DFT results

DFT-PBEsol gives KNaHgTe2 (space group I-4m2) a calculated gap between filled and empty levels of 0.127 eV and a calculated widest gap near the Fermi level of 0.405 eV.
DFT-r2SCAN predicts that monoclinic V<sub>9</sub>Ir (space group C2/m, #12) (remark: doubtful: it includes the strain energy of another functional's geometry) has a formation energy of -0.2 eV/atom.
DFT-HSE06 predicts that a neutral Sn vacancy (V<sub>Sn</sub>) (next to 4 Ge) in monoclinic SnGe<sub>3</sub> (space group C2/m, #12) (periodic cell with 32 atoms) has a calculated gap between filled and empty levels of 0.000 eV.
DFT-HSE06 gives a 2D sheet of hexagonal MoSeTe (space group P6<sub>3</sub>mc, #186) (1 layer thick) a mean electron effective mass of 0.56 m_e.
DFT (LDA) gives KAuSe (space group Cmcm) (remark: doubtful: it includes the strain energy of another functional's geometry) a formation energy of -0.6 eV/atom.
r²SCAN+D3(BJ) gives monoclinic Ga<sub>4</sub>Te<sub>2</sub>SeS (space group Pm, #6) a mean electron effective mass of 0.22 m_e.
DFT-r2SCAN predicts that tetragonal Ti<sub>4</sub>CoPd (110) (space group P4/mmm, #123) (thickness t = 8.5 Å) has a surface energy of 2.1 J/m2.
DFT-PBEsol gives rhombohedral Ga<sub>6</sub>N<sub>5</sub>P (space group R3, #146) a volume of 13 Å³/atom.
DFT-HSE06 gives Ta3W5C3N5 (space group Pm) a density of states within about 0.4 eV of the Fermi level of 0.334 states/eV per atom.
DFT-HSE06 gives the (110) surface of YRuRhSn (space group F-43m) (9.2 Å film) a work function of 3.7 eV.
SCAN+rVV10 gives a substitutional Bi impurity at the In site (Bi<sub>In</sub>) (next to 2 In and 10 Sr) in monoclinic Sr<sub>7</sub>In<sub>3</sub>O<sub>2</sub> (space group P2/m, #10) (substitution level 1/6) a density of states within about 0.4 eV of the Fermi level of 0.410 states/eV per atom.
HISS predicts that cubic NbRuNiAl (110) (space group F-43m, #216) (thickness t = 8.6 Å) has a work function of 4.4 eV.
DFT-r2SCAN predicts that a substitutional In impurity at the W site (In<sub>W</sub>) in hexagonal WAl<sub>5</sub> (space group P6<sub>3</sub>22, #182) (substitution level 1/8) has a lattice constant a of 4.886 Å, a lattice constant c of 8.941 Å, a mean distance from the doped site to its 12 nearest neighbours of 2.895 Å and a change in volume per atom of 1.956 %.
r²SCAN+SOC gives Sb substituting for Sn (site 2 of 2) in Sr9Sn3O2 (space group P-3m1) (1 in 6) a substitution energy of -0.4 eV.
DFT-HSE06 predicts that monoclinic CaMnGe<sub>2</sub>O<sub>7</sub> (space group C2, #5) has a calculated widest gap near the Fermi level of 2.786 eV, a calculated gap between filled and empty levels of 2.786 eV and a largest spin moment on one atom of 2.733 μB.
N12 gives tetragonal YCu<sub>4</sub>As<sub>2</sub> (100) (space group P4<sub>2</sub>/mnm, #136) (thickness t = 11.0 Å) a work function of 4.3 eV.
HISS predicts that orthorhombic NbCo (001) (space group Pnma, #62) (thickness t = 5.0 Å) (remark: doubtful: it includes the strain energy of another functional's geometry) has a surface energy of 2.6 J/m2.
PBEsol+DMFT gives tetragonal MnPdNiGa (100) (space group I-4m2, #119) (thickness t = 3.8 Å) a largest lasting moment of a d shell in the paramagnet of 4.052 μB and a largest instantaneous moment of a d shell of 4.118 μB.
DFT-HSE06 predicts that a substitutional Se impurity at the Nb site (Se<sub>Nb</sub>) in orthorhombic perovskite KNbO<sub>3</sub> (substitution level 1/6) (remark: doubtful: a hybrid seldom loses a moment, so this one has probably kept a false state from its start) has a calculated widest gap near the Fermi level of 2.840 eV, a calculated gap between filled and empty levels of 0.000 eV, a net spin moment of the cell of 0.000 μB and a largest spin moment on one atom of 0.000 μB.
DFT-HSE06 predicts that tetragonal CaY<sub>2</sub>Cu (110) (space group P4/mmm, #123) (thickness t = 4.9 Å) has a density of states within about 0.2 eV of the Fermi level of 0.514 states/eV per atom.
DFT-PBEsol predicts that tetragonal Zr<sub>2</sub>AuAg (110) (space group P4/mmm, #123) (thickness t = 6.5 Å) has a work function of 3.9 eV.
GAM gives a substitutional Cd impurity at the Ga site (Cd<sub>Ga</sub>) (2-fold site) in monoclinic ScNiGa<sub>4</sub> (space group P2<sub>1</sub>/m, #11) (substitution level 1/16) (remark: doubtful: it includes the strain energy of another functional's geometry) a substitution energy of 0.9 eV.
DFT-r2SCAN predicts that rhombohedral Ta<sub>5</sub>Nb<sub>2</sub>Co<sub>6</sub> (10-11) (space group R-3m, #166) (thickness t = 8.4 Å) has a surface energy of 3.2 J/m2.
DFT-HSE06 gives Sb substituting for Cr in C15 NbCr2 (space group Fd-3m) (1 in 16) a density of states within about 0.4 eV of the Fermi level of 0.607 states/eV per atom.
DFT-HSE06 predicts that monoclinic GaAlSe<sub>3</sub> (space group Cc, #9) has a formation energy of -0.8 eV/atom.
mBEEF gives a 2D sheet of monoclinic TaSnS<sub>4</sub> (space group C2/m, #12) (1 layer thick) a density of states within about 0.2 eV of the Fermi level of 0.414 states/eV per atom.
DFT-PBEsol gives a substitutional Ti impurity at the Mo site (Ti<sub>Mo</sub>) in cubic Mo<sub>4</sub>AlS<sub>8</sub> (space group F-43m, #216) (substitution level 1/8) a density of states within about 0.4 eV of the Fermi level of 0.481 states/eV per atom, a spin polarisation near the Fermi level of 2.91 %, a net spin moment of the cell of 0.774 μB and a largest spin moment on one atom of 0.212 μB.
PET-OMat-S (machine-learned potential) gives monoclinic Sr<sub>2</sub>Pb<sub>4</sub>Te<sub>3</sub>Se<sub>3</sub> (space group C2/m, #12) a volume of 33 Å³/atom.
DFT-HSE06 gives RbKGe2H6 (space group Pm) a calculated band gap of 3.2 eV.
GAM predicts that a (110) film of MgSc3Pd2 (about 12 Å thick) has a work function of 3.5 eV.
DFT-HSE06 gives a 2D sheet of BSe a calculated widest gap near the Fermi level of 3.867 eV and a calculated gap between filled and empty levels of 3.867 eV.
HISS predicts that rhombohedral CoNi<sub>2</sub>Al<sub>4</sub> (0001) (space group R-3m, #166) (thickness t = 12.9 Å) has a work function of 4.5 eV.